Compound; System; Functional; Remark; ΔE(upright or heaped − flat-lying) [eV]
3-atom Pd cluster on α-cristobalite SiO2(101) with 4.9 F per 100 Å²; unreacted with the surface; rev-vdW-DF2; "the same calculation in r2SCAN+rVV10 missed its lab check; the flat form isn't level"; -0.19
In_6 on unpassivated Si(100) p(2×2) (buckled-dimer reconstruction); unreacted with the surface; rev-vdW-DF2; "the same calculation in r2SCAN+rVV10 missed its lab check; the flat form isn't level"; 1.15
6-atom Sn cluster on clean beta-phase Si3N4(0001); unreacted with the surface; DFT (PBEsol); "the same calculation in r2SCAN+rVV10 missed its lab check; the surface is metastable, as it has a lower form"; 1.65
Co_6 cluster on monolayer MoTe2; unreacted with the surface; DFT (PBEsol); "the same calculation in r2SCAN+rVV10 missed its lab check; an atom lies within the surface; a larger cell may hold a lower, longer shape; rests on an intact structure that is metastable against reacting with the surface; the flat form isn't level"; -1.01